Q: What does PBEsol give for a neutral Na monovacancy in rhombohedral NaSr$_{3}$TaO$_{6}$ (R$\bar{3}$c) (44-atom cell)?
A: The total magnetic moment per cell is 1 Bohr magnetons and the max. atomic spin moment m$_{s}$ is 0.120 Bohr magnetons.

Q: What does PBEsol+SOC give for Cu replacing Hg in tetragonal MgHgZn$_{2}$S$_{4}$ (I$\bar{4}$2m) (1 in 4) (remark: doubtful)?
A: The total magnetic moment per cell is 0.406 Bohr magnetons, the max. atomic spin moment m$_{s}$ is 0.155 Bohr magnetons and the maximum magnitude of the site-projected orbital moment is 0.015 Bohr magnetons.

Task: estimate the DD-r2SCANH result for Sc replacing Ti in cubic TiMnPtAl (F$\bar{4}$3m) (1 in 8) (remark: doubtful).
Answer: total magnetic moment per cell 0.250 Bohr magnetons and max. atomic spin moment m$_{s}$ 0.089 Bohr magnetons

Task: estimate the SCAN+rVV10 result for a neutral As vacancy (site 2 of 2) in CuPbAsS3 (Pmn21) (24-atom cell) (remark: doubtful: the moment doesn't fit the electron count, so bands are partly filled on this k-mesh).
Answer: total magnetic moment per cell 2.151 Bohr magnetons and max. atomic spin moment m$_{s}$ 0.283 Bohr magnetons

Q: What does PBEsol give for H replacing O (5-fold site) in rhombohedral Ba$_{3}$V$_{2}$O$_{8}$ (R$\bar{3}$m) (1 in 16)?
A: The total magnetic moment per cell is 1 Bohr magnetons and the max. atomic spin moment m$_{s}$ is 0.580 Bohr magnetons.

Q: What does r2SCAN50 give for Ge replacing P (site 2 of 5) in trigonal In$_{5}$AlP$_{5}$Sb (P3m1) (1 in 15) (remark: doubtful)?
A: The total magnetic moment per cell is 0.000 Bohr magnetons and the max. atomic spin moment m$_{s}$ is 0.000 Bohr magnetons.

Task: estimate the r2SCAN+D4 result for neutral Ga on the P site (site 3 of 4) in rhombohedral InGa$_{3}$P$_{2}$As$_{2}$ (R3m) (48-atom cell) (remark: doubtful: the moment doesn't fit the electron count, so bands are partly filled on this k-mesh).
Answer: total magnetic moment per cell 1.749 Bohr magnetons and max. atomic spin moment m$_{s}$ 0.226 Bohr magnetons

Task: estimate the rVV10 result for a neutral Se-on-Ga antisite (site 1 of 4) in Ga4Al4Se7S (P3m1) (48-atom cell) (remark: doubtful: the moment doesn't fit the electron count, so bands are partly filled on this k-mesh).
Answer: total magnetic moment per cell 0.875 Bohr magnetons and max. atomic spin moment m$_{s}$ 0.194 Bohr magnetons

Q: What does PBEsol give for Ag substituting for Mn in stannite-type CuMn2InSe4 (I-42m) (1 in 8)?
A: The total magnetic moment per cell is 4 Bohr magnetons and the max. atomic spin moment m$_{s}$ is 4.027 Bohr magnetons.

Q: What does HSE06 give for neutral S on the Sb site (site 3 of 3) in trigonal SbS (P$\bar{3}$m1) (36-atom cell) (remark: doubtful)?
A: The total magnetic moment per cell is 0.008 Bohr magnetons and the max. atomic spin moment m$_{s}$ is 0.001 Bohr magnetons.

Q: What does MGGAC give for a neutral Hg monovacancy in tetragonal Cd$_{2}$HgZnS$_{4}$ (I$\bar{4}$) (32-atom cell) (remark: doubtful: the moment doesn't fit the electron count, so bands are partly filled on this k-mesh)?
A: The total magnetic moment per cell is 1.396 Bohr magnetons and the max. atomic spin moment m$_{s}$ is 0.192 Bohr magnetons.

Q: What does LDA give for Ta replacing W (site 1 of 2) in rhombohedral Sr$_{3}$WO$_{6}$ (R$\bar{3}$) (1 in 4)?
A: The total magnetic moment per cell is 0.957 Bohr magnetons and the max. atomic spin moment m$_{s}$ is 0.087 Bohr magnetons.

Task: estimate the SCAN+rVV10 result for I replacing Te in trigonal LiLuSTe (P3m1) (1 in 9) (remark: doubtful: the moment doesn't fit the electron count, so bands are partly filled on this k-mesh).
Answer: total magnetic moment per cell 0.759 Bohr magnetons and max. atomic spin moment m$_{s}$ 0.047 Bohr magnetons

Q: What does PBEsol give for Ti substituting for Y in Mg2YAg (Cmcm) (1 in 8) (remark: doubtful)?
A: The total magnetic moment per cell is 1.594 Bohr magnetons.

Task: estimate the PBEsol+SOC result for Ru replacing Si in cubic SiN$_{2}$ (Pa$\bar{3}$) (1 in 16) (remark: doubtful: the moment doesn't fit the electron count, so bands are partly filled on this k-mesh).
Answer: total magnetic moment per cell 1.764 Bohr magnetons, max. atomic spin moment m$_{s}$ 1.189 Bohr magnetons and maximum magnitude of the site-projected orbital moment 0.393 Bohr magnetons

Q: What does PBEsol give for S substituting for Cl in K4MnCl6 (Im-3m) (1 in 18)?
A: The total magnetic moment per cell is 14 Bohr magnetons and the max. atomic spin moment m$_{s}$ is 4.439 Bohr magnetons.